Formula & Symmetry & System & Theory & Result \\
\hline
L12 NbCo3 & - & [001] axis strained uniaxially by -1.6% & DFT-r2SCAN & density of states within about 0.2 eV of the Fermi energy 0.767 states/eV per atom; Fermi velocity averaged over the Fermi surface 2.955 10⁵ m/s; energy difference ΔE with respect to the unstrained lattice 2.747 meV per atom; axial stress under uniaxial loading (tensile positive) -4.529 GPa \\
Pu2Rh2In & #127 & - & DFT-HSE06 & density of states within about 0.2 eV of the Fermi energy 0.362 states/eV per atom; spin polarisation in the vicinity of the Fermi level -2.52 %; largest local spin magnetic moment μ_spin 4.680 μ_B \\